Simulation summary

| compound | symmetry | theory | high-frequency dielectric constant ε∞ (r2SCAN) | measured |
|---|---|---|---|---|
| In₂AgAsS₂ | I4̄m2 | r²SCAN | 9.19 | - |
| Ga3AlO6 | P-1 | r²SCAN | 3.55 | - |
| ordered Mg₀.₅Zn₀.₅SiP₂ | I4̄ | r²SCAN | 8.62 | - |
| Lu2O3 | Ia-3 | r²SCAN | 3.87 | electronic permittivity = 4 |
| GaTmO₃ | P6₃cm | r²SCAN | 3.87 | - |
| Hg₂SiTe₄ | I4̄ | r²SCAN | 11.37 | - |
| Sr3Ge2Sb4 | P21/c | r²SCAN | 11.86 | - |
| Rb2Sb4S7 | P21/c | r²SCAN | 7.30 | - |